DFT results

Y-Pt-Al compound Y$_2$PtAl$_3$ (R$\bar{3}$m) / DFT-PBEsol / electrical resistivity at 300 K: 23.7 μΩ·cm
TiHfCN (P2/m) / DFT-PBEsol / electrical resistivity at 300 K: 16.7 μΩ·cm
Ir-Zn-Al compound Ir$_5$ZnAl$_4$ (P4/mmm) / DFT-PBEsol / electrical resistivity at 300 K: 2.8 μΩ·cm
Mo-W compound Mo$_2$W$_7$ (P$\bar{3}$m1) / DFT-r2SCAN / electrical resistivity at 300 K: 6.1 μΩ·cm